Calculated properties

We ran r2SCAN meta-GGA on Ge3HfPd3Sc2 (Amm2, orthorhombic) and found that its elastic constant C44 is 56.7 GPa, its elastic constant C55 is 66.1 GPa and its elastic constant C66 is 82.9 GPa.
When Cu2MgS3SeSi (Cm, monoclinic) is calculated with r2SCAN meta-GGA, the elastic constant C11 is 129 GPa, the elastic constant C12 is 46.4 GPa, the elastic constant C13 is 60.8 GPa, the elastic constant C22 is 128 GPa, the elastic constant C23 is 64.9 GPa and the elastic constant C33 is 95.9 GPa.
When double perovskite AlO6Sr2Ta is calculated with r2SCAN meta-GGA, the elastic constant C11 is 325 GPa, the elastic constant C12 is 120 GPa and the elastic constant C44 is 132 GPa.
We ran r2SCAN meta-GGA on CaCuO7P2 (P21/c, monoclinic) and found that its elastic constant C11 is 137 GPa, its elastic constant C12 is 56.1 GPa, its elastic constant C13 is 44.2 GPa, its elastic constant C22 is 162 GPa, its elastic constant C23 is 41.4 GPa and its elastic constant C33 is 120 GPa.
We ran r2SCAN meta-GGA on Sc2Mg2Pt3 (R-3m) and found that its elastic constant C11 is 178 GPa, its elastic constant C12 is 93.3 GPa, its elastic constant C13 is 73.1 GPa, its elastic constant C33 is 154 GPa, its elastic constant C44 is 41.5 GPa and its elastic constant C14 is 10.5 GPa.
We ran r2SCAN meta-GGA on K2O26PdS8 (P-1, triclinic) and found that its elastic constant C44 is 3.1 GPa, its elastic constant C55 is 11.3 GPa, its elastic constant C66 is 5.1 GPa, its elastic constant C14 is 1.9 GPa, its elastic constant C15 is -2.8 GPa and its elastic constant C16 is -2.3 GPa.
We ran r2SCAN+rVV10 on Cu3Sr2 (P-3m1, trigonal) and found that its elastic constant C11 is 87.3 GPa, its elastic constant C12 is 39.4 GPa, its elastic constant C13 is 9.5 GPa, its elastic constant C33 is 53.3 GPa, its elastic constant C44 is 8.1 GPa and its elastic constant C14 is -1.3 GPa.
We ran r2SCAN meta-GGA on As4HfNi2Pd2TiZr (Pm, monoclinic) and found that its elastic constant C44 is 71.0 GPa, its elastic constant C55 is 61.7 GPa, its elastic constant C66 is 74.1 GPa, its elastic constant C15 is -3.8 GPa, its elastic constant C25 is 3.4 GPa and its elastic constant C35 is -9.6 GPa.